First-principles data

Within MACE-MPA-0 (machine-learned potential), Ta11Cr (Cmmm) (+2.4% biaxial strain in the (001) plane) is found to have a strain energy per atom of 12.50 meV/atom and a mean biaxial stress (tension positive) of 4.387 GPa.
La2SiO5 (C2/c) (biaxially strained by +3% in the (001) plane) was studied in DFT-r2SCAN, where its strain energy per atom equals 13.32 meV/atom and its mean biaxial stress (tension positive) equals 4.403 GPa.
face-centered cubic Pd (+1.5% equibiaxial strain in (111), other strain components zero) was studied in GFN1-xTB (tight binding), where its strain energy per atom equals 7.167 meV/atom and its mean biaxial stress (tension positive) equals 4.334 GPa.
the Sr-In-Bi compound Sr2InBi5 (Cmmm) (under +4.5% shear between [100] and [010]) was studied in DFT-PBEsol (remark: doubtful), where its strain energy per atom equals 5.368 meV/atom.
the scandium indium gallium oxide Sc2InGaO6 (R3) ([11-20] axis strained uniaxially by -0.75%) was studied in DFT-r2SCAN, where its strain energy per atom equals 0.469 meV/atom and its longitudinal stress in uniaxial tension (+) or compression (−) equals -1.594 GPa.
Within DFT-PBEsol, hexagonal-diamond Ge (under +1.5% shear between [0001] and [1-100]) is found to have a strain energy per atom of 0.589 meV/atom and a τ of 0.559 GPa.
the palladium copper boride Pd6Cu2B (Fm-3m) (biaxially strained by +3% in the (001) plane) was studied in DFT-PBEsol (remark: doubtful), where its strain energy per atom equals 8.539 meV/atom.
Within DFT-r2SCAN, In5N2As2Sb (R3m) ([0001] axis strained uniaxially by -1%) is found to have a strain energy per atom of 0.961 meV/atom and a longitudinal stress in uniaxial tension (+) or compression (−) of -1.222 GPa.